formula, symmetry, system, functional, remark, result
a-Al2O3 with a surface OH coverage of 7.2 per nm², -, "(2,4-dimethylpentadienyl)(ethylcyclopentadienyl)ruthenium adsorbed, surface cell area 1.11 nm², p = 10 Pa", transition-state theory on rev-vdW-DF2//r²SCAN+rVV10, not checked against measurements; one patch of a glass that a learned potential made; the slab has a lower form, "log₁₀ of the equilibrium fractional surface coverage of the undissociated molecule at 250 °C, reactions excluded -4.7"
W(110)-supported Ag4 cluster, -, "best structure from the search, no reaction with the substrate", PBEsol, the same calculation in r2SCAN+rVV10 missed its lab check, "−E_form per atom of the adsorbed cluster, relative to isolated adatoms (positive = stable) 0.11 eV; detachment energy of one atom to an isolated adatom 0.19 eV; energy per atom relative to the bulk metal -0.14 eV; E_bind per atom, free-atom reference (positive = stable) 3.23 eV; reaction energy for dissociation into adsorbed fragments of 2 and 2 atoms 0.26 eV"
surface reaction RuH(PF2)2(PF3)2_ads → RuH(PF2)2(PF3)_ads + PF3_ads over Ru(0001), -, -, harmonic transition-state theory on optB88-vdW//rev-vdW-DF2, "the same calculation in rev-vdW-DF2 missed its lab check on barriers; the barrier may be far too high, as the path may not begin at the reactant's lowest pose; the path may not begin at the reactant's pose", "lg(k_rev/s⁻¹) at 300 °C, site-normalised, unit coverages 4.4"
chlorine-covered germanium (001) 2×1 surface, -, "reaction GeH2(g) + Cl* → GeH2Cl* (insertion in a surface bond) at a surface Ge atom, 2.56 nm² supercell", HSE06-D3(BJ)//r²SCAN+rVV10, not checked against measurements, "precursor-state adsorption energy before reaction (negative = bound) -1.45 eV; reaction energy with the separated reactants as the zero of energy, to the product -2.39 eV"
H2O* + O* → 2 OH* on the Ir(211) surface, -, -, RPBE//rev-vdW-DF2, not checked against measurements, reaction energy with each species adsorbed separately -0.38 eV
Au2Sc, "I4/mmm, No. 139", geometry optimized at the r²SCAN level, LAK + Boltzmann transport with a constant mean free path, not checked against measurements, three-axis average of the transverse orbital MR at a field-mean free path product of 100 T nm 0.39 %; three-axis average of the transverse orbital MR at a field-mean free path product of 1000 T nm 18 %; three-axis-averaged longitudinal orbital magnetoresistance at Bλ = 100 T·nm 0.22 %; three-axis-averaged longitudinal orbital magnetoresistance at Bλ = 1000 T·nm 9.4 %
gas-phase reaction SiMe3I → SiMe2I + Me, -, -, PBE0-D3(BJ), -, "BDE_298 366.6 kJ/mol; reaction entropy change at 298 K, 1 bar 174 J/(mol K)"
Mo in place of one Ti atom 0.2 Å below the TiN(100) surface, -, -, BEEF-vdW on rescaled rev-vdW-DF2 geometries, "the same calculation in rev-vdW-DF2 missed its lab check on pure metals; run without spin, though it may be magnetic", formation energy of substitutional Mo on the Ti site (referenced to the elemental solids) 2.91 eV; segregation energy E_seg with respect to the same type of site at a depth of 4.2 Å (negative if this site is favoured) -0.21 eV
gas-phase negative ion formation via e⁻ + CFCl2I → CFCl2 + I⁻, -, -, r²SCAN-D4//ωB97X-D3(BJ), not checked against measurements, thermochemical threshold Eth(0 K) -1.31 eV
Al (aluminum), "Fm-3m, No. 225", "relaxed [100] tensile loading at a fixed hydrostatic pressure of 4 GPa, with the pressurized crystal as the stress and strain reference", r2SCAN, -, volume change at 1% tensile strain 0.4 %; volume change at 2.5% tensile strain 1.0 %; volume change at 5% tensile strain 2.1 %; volume change at 7.5% tensile strain 3.4 %; volume change at 10% tensile strain 4.8 %; volume change at 12.5% tensile strain 6.3 %
reaction Co(CH3CH(CH2)CH3)Cl* → Co(CH3C(CH2)CH3)Cl* + H* on Al/Co-terminated CoAl(110), -, -, RPBE//rev-vdW-DF2, this method puts whole depositions too far uphill; the program warned about an electronic state, reaction energy with each species adsorbed separately -0.73 eV
"CH2(ads) → CH(ads) + H(ads) on NiSi(010) (Ni/Si termination, b < a < c)", -, -, rev-vdW-DF2, this method missed its lab check, reaction barrier measured from the adsorbed reactant 0.82 eV
GaAs (gallium arsenide), -, Cu_{Ga}, r2SCAN, this charge state isn't settled, "nearest-neighbor Cu-As distance (charge state 0) 2.34 Å; Cu displacement from the ideal lattice site, charge state 0 0.01 Å"
gas-phase negative ion formation via e⁻ + GeF3(OH) → GeF2(OH) + F⁻, -, -, PBE0-D3(BJ)//ωB97X-D3(BJ), not checked against measurements, thermochemical threshold Eth(0 K) 1.93 eV
adsorbate-free Si(001)-(2×1), -, "reaction H2O(g) → OH* + H* (dissociative adsorption) at neighbouring atoms of two dimers in one row (bare Ge and bare Ge), 2.36 nm² supercell", r²SCAN+rVV10, the adsorbed state is at another site, zero-point energy correction to the activation energy from the adsorbed state -0.17 eV; ZPE contribution to the adsorption energy of the precursor state before reaction 0.11 eV
single gas-phase pair of neutral O and Tl atoms, -, "lowest-lying state found, central collision (b = 0), energy in the centre-of-mass frame", scalar-relativistic ωB97M-V, "not checked against measurements; lacks spin-orbit coupling, which matters here", classical turning point at 1 eV 1.546 Å; classical turning point at 3 eV 1.484 Å; classical turning point at 10 eV 1.353 Å; classical turning point at 30 eV 1.176 Å; classical turning point at 100 eV 0.938 Å; classical turning point at 300 eV 0.716 Å
amorphous InGaZnO4 of low density (5.53 g/cm³), -, "O atom (neighbours Zn at 1.94 Å (which has 3 O), In at 2.07 Å (6 O), In at 2.10 Å (5 O); 2.61 Å from the defect) at interstitial H (charge -1; as H on metal; nearest metals Zn at 1.8 Å, In at 1.9 Å, Zn at 2.5 Å, Ga at 2.8 Å and In at 3.1 Å)", LAK on r²SCAN geometries, such values missed their lab check; a learned potential made the glass; usually not the lowest form at this charge, nuclear quadrupole coupling constant C_Q of ¹⁷O 4.15 MHz; electric-field-gradient (EFG) asymmetry η 0.17
(101)-oriented α-cristobalite SiO2 with 4.9 single surface silanol groups per square nanometer, -, "etch step (*O)SiF3 + HF(g) → *OH + SiF4(g) (HF breaking the last Si-O back bond), cell area 1.63 nm²", HSE06-D3(BJ)//r²SCAN+rVV10 with a ωB97M-V cluster correction, not checked against measurements, "adsorption energy of the pre-reaction complex (negative if exothermic) -0.57 eV; ΣE(isolated products) − ΣE(isolated reactants) 0.04 eV; reaction energy ΔEr (free reactants to adsorbed products, desorption excluded) -0.31 eV; E_des of the gaseous product 0.35 eV"
"cubic rocksalt (B1) GaN with magnesium and hafnium substituting 16.7% and 16.7% of the cations, respectively", -, "fully relaxed Ga32Mg8Hf8N48 supercell, one special quasi-random structure", r²SCAN+rVV10, -, ECN of N 5.9; average bond distance of N to its bonded neighbors 2.144 Å
amorphous oxide of In and Ga in the atomic ratio 1:1, -, "O atom (bonded to 1 In and 2 Ga; 3.21 Å from the defect) at an O vacancy (charge +2; the missing O was bonded to 2 In and 1 Ga; nearest metals In at 2.1 Å, In at 2.7 Å, Ga at 3.0 Å, Ga at 3.1 Å and Ga at 3.2 Å)", LAK on r²SCAN geometries, such values missed their lab check; a learned potential made the glass; includes a lasting rearrangement of the glass, nuclear quadrupole coupling constant C_Q of ¹⁷O 4.47 MHz
tetragonal (P42/nmc) HfO2 with Ta on 12.5% of the cation sites and compensating vacancies on 3.12% of the cation sites, -, "stress-free, one quasi-random Hf27Ta4O64 cell", HSE06 on r²SCAN+rVV10 geometries, "not checked against measurements; the tetragonal cell is distorted, and is tetragonal only on average", "HOMO offset relative to the polar orthorhombic Pca2_1 phase, with levels aligned at the anions -0.15 eV; E_CBM − E_CBM(polar Pca21 phase), aligned at the anions 0.03 eV"
gaseous Si(CF3)Cl3, -, name: trichloro(trifluoromethyl)silane, PBE0-D3(BJ)//ωB97X-D3(BJ), this method's mean absolute error is over its lab check's limit, AEA 0.96 eV
amorphous indium gallium zinc oxide with an atomic ratio of In:Ga:Zn = 5:1:6, -, "Zn atom (bonded to 4 O at 1.96 to 2.05 Å), melt-quench model no. 3, without defects", HSE06 on r²SCAN geometries, such values missed their lab check; a learned potential made the glass, electric quadrupole interaction constant C_Q(⁶⁷Zn) 13.2 MHz
GaN (gallium nitride), -, "Fe_{Ga}-V_{N} pair, charge +3, spin 5/2, about C3v symmetry, nucleus: N with 4 Ga at 1.99 to 2.08 Å and 1 Fe at 2.33 Å, 2.33 Å from the atom with the most spin", DD-PBE0 on HSE06 geometries, -, isotropic part of the nitrogen-14 hyperfine tensor 5.35 MHz; nitrogen-14 anisotropic hyperfine parameter (A∥ − a)/2 1.14 MHz; ¹⁴N quadrupole coupling constant e²qQ/h 0.92 MHz; local spin population from Voronoi analysis 0.126 electrons